DFT results

monoclinic Al4 W1 (No. 8) | BEEF-vdW | mean density of states in a window of roughly ±0.4 eV centred on EF: 0.338 states/eV per atom